First-principles data

Q: What does r²SCAN give for B2 NiAl (Pm-3m)?
A: The reflectance at a wavelength of 450 nm is 51 %, the reflectance at a wavelength of 550 nm is 35 %, the reflectance at a wavelength of 633 nm is 30 % and the reflectance at a wavelength of 650 nm is 31 %.

Q: What does r2SCAN+rVV10 give for Sn$_7$TeBr$_{12}$ (R$\bar{3}$, #148)?
A: The tin 5s occupation number per atom is 1.9, the normalized first moment of the occupied Sn 5s projected density of states about the VBM is -5.44 eV, the tin 5p occupation number per atom is 1.5, the tellurium 5s occupation number per atom is 1.7, the normalized first moment of the occupied Te 5s projected density of states about the VBM is -10.97 eV and the tellurium 5p occupation number per atom is 4.4.

Q: What does r2SCAN+rVV10 give for ZnMnTe$_2$ (R3m, #160)?
A: The effective hole mass parallel to the ab plane is 0.48 m_e and the hole effective mass along the c axis is 6.2 m_e.

Task: estimate the r2SCAN+U result for La2NiRhO6 (P21/c).
Answer: valence-band separation E$_{v1}$ − E$_{v2}$ within the VBM spin channel 0.00 eV

Q: What does r²SCAN give for CsRbIrF6 (P312)?
A: The valence-band separation E$_{v1}$ − E$_{v2}$ within the VBM spin channel is 0.00 eV and the magnitude of the VBM offset between spin channels is 0.29 eV.

Task: estimate the r²SCAN result for Zr$_5$Mn$_4$Fe (P4/mmm, #123).
Answer: iron electric field gradient (V$_{zz}$) 0.35 ×10²¹ V/m² and quadrupole asymmetry parameter for iron 0.00

Task: estimate the r²SCAN result for Cs$_2$PbF$_6$ (P$\bar{3}$m1, #164).
Answer: modulus of elasticity in shear 11.9 GPa, Young's modulus of elasticity 30.6 GPa, Poisson ratio 0.29, density 5.45 g/cm³, bulk modulus −V(∂P/∂V) 24.0 GPa and A^U 0.25

Task: estimate the r²SCAN result for CaMgP (I4/mmm, #139).
Answer: size of the Mg NMR quadrupolar coupling C$_Q$ 4.73 MHz, highest ν$_{NQR}$(Mg) 1.41 MHz, phosphorus electric field gradient (V$_{zz}$) 0.70 ×10²¹ V/m² and quadrupole asymmetry parameter for phosphorus 0.00

Q: What does r²SCAN give for TmBi$_2$O$_4$Br (P4/mmm, #123)?
A: The E$_{form}$ is -2.2 eV/atom.

Task: estimate the r2SCAN+U result for BaFeRuO6 (P312).
Answer: maximum spin moment within an atomic sphere 3.87 Bohr magnetons

Q: What does r²SCAN give for LaIrAuSn$_2$ (P2$_1$/m, #11)?
A: The mean La Bader volume is 23.1 Å3, the mean Ir Bader volume is 26.5 Å3, the mean Au Bader volume is 25.0 Å3 and the mean Sn Bader volume is 20.6 Å3.

Q: What does r²SCAN give for FePdSb$_4$ (P2/m, #10)?
A: The iron 3d occupation number per atom is 7.0, the occupied Fe 3d band center relative to the Fermi level is -2.05 eV, the palladium 4d occupation number per atom is 9.2, the occupied Pd 4d band center relative to the Fermi level is -4.00 eV, the antimony 5s occupation number per atom is 1.7 and the occupied Sb 5s band center relative to the Fermi level is -9.49 eV.